{"compound": "4H-silicon carbide", "space_group": "P63mc", "system": "point defect Zn_C, 4H polytype, hexagonal (h) C site, charge -1, 1 unpaired electron, no free-carrier scattering, 1e20 defects/cm³", "method": "PBEsol (partly with r2SCAN force constants) + T-matrix and Boltzmann transport", "remark": "the same calculation in r2SCAN missed its lab check on dopants that give free carriers; the defect's scattering is probably a little low; leaves out scattering by the defect's spin or reorientation; rough, as its electronic state depends on the k-points; sensitive to a small gap between the defect's levels", "mean phonon-defect scattering rate from the force-constant change alone (2 THz) [ns⁻¹]": 3.4, "mean phonon-defect scattering rate from the force-constant change alone (3 THz) [ns⁻¹]": 29, "mean phonon-defect scattering rate from the force-constant change alone (4 THz) [ns⁻¹]": 180, "mean phonon-defect scattering rate from the force-constant change alone (6 THz) [ns⁻¹]": 270, "mean phonon-defect scattering rate from the force-constant change alone (8 THz) [ns⁻¹]": 210, "mean phonon-defect scattering rate from the force-constant change alone (12 THz) [ns⁻¹]": 150}